Calculated properties

| crystal | symmetry | case | functional | phonon-limited TCR at 300 K (r2SCAN, including any SOC correction) [% per K] |
|---|---|---|---|---|
| Hf$_{4}$CN$_{3}$ | #166 | - | Ziman's formula (on r2SCAN's electron-phonon coupling, with PBEsol's spin-orbit correction) | 0.418 |
| Li$_{3}$Ir$_{2}$In$_{3}$ | #160 | - | Ziman's formula (on r2SCAN's electron-phonon coupling, with PBEsol's spin-orbit correction) | 0.358 |
| Hf6C | P-3m1 | spin-orbit: if heavy | Ziman's formula (on r2SCAN's electron-phonon coupling, with PBEsol's spin-orbit correction) | 0.356 |
| rocksalt HfN | - | spin-orbit: if heavy | Ziman's formula (on r2SCAN's electron-phonon coupling, with PBEsol's spin-orbit correction) | 0.399 |
| ScHfMo$_{4}$ | #216 | spin-orbit: if heavy | Ziman's formula (on r2SCAN's electron-phonon coupling, with PBEsol's spin-orbit correction) | 0.366 |
| Hf4RhHg | P4/mmm | - | Ziman's formula (on r2SCAN's electron-phonon coupling, with PBEsol's spin-orbit correction) | 0.346 |
| LaPt$_{5}$ | #191 | - | Ziman's formula (on r2SCAN's electron-phonon coupling, with PBEsol's spin-orbit correction) | 0.345 |
| Ti2SbP | P63/mmc | - | Ziman's formula (on r2SCAN's electron-phonon coupling, with PBEsol's spin-orbit correction) | 0.401 |
| ScMg$_{2}$Sn | #123 | - | Ziman's formula (on r2SCAN's electron-phonon coupling, with PBEsol's spin-orbit correction) | 0.370 |
| Ti$_{2}$Ir$_{6}$B | #225 | - | Ziman's formula (on r2SCAN's electron-phonon coupling, with PBEsol's spin-orbit correction) | 0.360 |
| BiTeSe$_{4}$ | #10 | - | Ziman's formula (on r2SCAN's electron-phonon coupling, with PBEsol's spin-orbit correction) | 0.341 |
| TiTaNi$_{6}$ | #187 | - | Ziman's formula (on r2SCAN's electron-phonon coupling, with PBEsol's spin-orbit correction) | 0.378 |